Calculated properties

Formula; Symmetry; System; experiment; Method; Remark; Result
InGaZnO4 (amorphous, low density, 5.24 g/cm³); -; "Zn atom (bonded to 5 O; 3.76 Å from the defect) at an O vacancy holding one H (charge -1; as H on metal; the missing O was bonded to 1 In, 2 Ga and 1 Zn; nearest metals Zn at 1.6 Å, In at 2.0 Å, Ga at 2.3 Å, In at 3.2 Å and Ga at 3.4 Å)"; -; LAK on r2SCAN geometries; "such values missed their lab check; a learned potential made the glass; it may ionize in a larger cell; metals trap two of the electrons, and in HSE06 such forms are almost never as stable as charge +1"; C_Q(⁶⁷Zn) -24.3 MHz
a-GaZnO (Ga:Zn = 2:1); -; "Zn atom (neighbours O at 1.95, 2.02, 2.06 and 2.08 Å; H at 1.74 Å; nearest metal Ga at 2.79 Å; 1.74 Å from the defect) at interstitial H (charge 0; as H on metal; nearest metals Zn at 1.7 Å, Zn at 1.8 Å, Zn at 2.1 Å, Ga at 3.3 Å and Ga at 3.5 Å)"; -; HSE06 on r2SCAN geometries; "a learned potential made the glass; this form is never the stable one in HSE06"; "s-orbital spin population in the atom's PAW sphere -0.018 electrons; l = 1 projected spin population in the atom's PAW augmentation sphere -0.006 electrons; d component of the site-projected spin magnetisation (PAW sphere) 0.074 electrons"
one Ir adatom on the Cu(100) surface biaxially compressed by 3%; -; -; -; DFT-PBEsol; not checked against measurements; "minimum activation energy for surface diffusion by hopping 1.069 eV; adatom–substrate atom exchange barrier 0.851 eV"
an isolated pair of neutral Ca and As atoms; -; lowest electronic state found, head-on collision, by centre-of-mass energy; -; scalar-relativistic r2SCAN; not checked against measurements; "distance of closest approach at 1 eV 1.952 Å; distance of closest approach at 3 eV 1.820 Å; distance of closest approach at 10 eV 1.581 Å; distance of closest approach at 30 eV 1.314 Å; distance of closest approach at 100 eV 1.029 Å; distance of closest approach at 300 eV 0.766 Å"
C in place of one Co atom 0.1 Å below the Co/Si-terminated CoSi(100) surface; -; C relaxes off the site; -; RPBE on rescaled rev-vdW-DF2 geometries; "the same calculation in rev-vdW-DF2 missed its lab check on pure metals; reference state: run without spin, though it may be magnetic"; segregation energy ΔE_seg referenced to a like site 4.3 Å beneath the surface (negative values favour this site) -2.00 eV
Rh2YSi2; I4/mmm; -; -; RPBE + Boltzmann transport; the same calculation in r2SCAN missed its lab check; "ρ_ph along the a axis at 295 K 27.5 uOhm cm; phonon-limited electrical resistivity along c at 295 K 13.2 uOhm cm; orientationally averaged phonon-limited resistivity at 295 K 20.2 uOhm cm"
one nickel atom on an unsupported 1T-PtS2 monolayer with two sulfur vacancies, one on each side, at the closest possible distance; -; -; -; r2SCAN+rVV10; "not checked against measurements; the empty opening is metastable; assumes that the spin changes freely; leaving the opening costs more"; activation energy for penetration of the sheet from the site where it lands 1.04 eV
magnesium-doped ZnO, hexagonal BN-like polymorph with planarity enforced, 41.7% cation-site doping; -; fully relaxed, single Zn28Mg20O48 SQS; -; DFT-r2SCAN; the same calculation in HSE06 missed its lab check; calculated band gap E_g (counting any defect levels) 2.11 eV
clean W(110); -; ordered monolayer of the carboxylic acid C12H24O2 (R-COOH → RCOO* + ½ H2, R = undecyl), 4.72 molecules per square nanometre, with 1 in the computational cell; -; optB88-vdW on rev-vdW-DF2 geometries; not checked against measurements; grafting energy per molecule from the vapour onto the ungrafted surface (favourable when negative) -3.47 eV
B-tantalum pentoxide; C2/c; Pd_i defect; -; DFT-r2SCAN; this charge state isn't settled; Pd–O nearest-neighbour bond length for charge +2 2.09 Å
Pt3NaO4; Pm-3n; r2SCAN-relaxed structure; -; PBEsol + Boltzmann transport with a constant relaxation time; the same calculation in r2SCAN missed its lab check on Hall coefficients for a constant mean free path; ordinary Hall coefficient for ω_cτ ≪ 1 at 295 K (R_H < 0 for electrons) 1.29 ×10⁻¹⁰ m³/C
fourth transition state in the aqueous oxidation of the Ge-Si bond of Ge(OH)2F-SiH3 (a cluster model of SiGe) by H2O2; -; "3 further explicit waters, etchant at 1 mol/L, multistep oxidation; at this point: Ge-O forms, O-O breaks and 3 H transfers"; -; ωB97M-V/SMD//B3LYP-D4; -; "IAO charge on the central Ge atom 1.05 e; IAO charge on the leaving Si 1.03 e; forming-bond Ge–O Wiberg index 0.35"
interstitial Ru in amorphous W50Si20N30; -; initially placed in the largest voids and relaxed, averaged over sites; -; DFT-r2SCAN; "not checked against measurements; a learned potential made the glass"; solution energy relative to bulk Ru 0.23 eV
Ca-doped wurtzite AlN with 12.5% cation substitution and compensating N vacancies on 4.17% of N sites; -; zero stress, single Al42Ca6N46 SQS, monodomain state; -; DFT (LDA); not checked against measurements; "piezoelectric tensor element e33 1.84 C m⁻²; piezoelectric tensor element e31 -0.69 C m⁻²; piezoelectric tensor element e15 -0.45 C m⁻²; e31,f -1.43 C m⁻²"
Ni2Si (dinickel silicide); Pnma; (0 1 0) surface, axes: 5.0 × 3.7 × 7.0 Å; Ni2Si (Pnma): work function = 4.94 eV; RPBE//rev-vdW-DF2; not checked against measurements; work function Φ 4.79 eV
H2 on Al-precovered (7.4 nm⁻²), Al-terminated RuAl(100); -; A = 1.07 nm²; -; r2SCAN+rVV10//rev-vdW-DF2; "the same calculation in rev-vdW-DF2 missed its lab check on clean surfaces; a stray imaginary mode, so a lower structure may lie near"; "adsorption energy E_ads (negative = bound) -0.09 eV; weakening of adsorption relative to the clean surface (positive if weaker) -0.04 eV"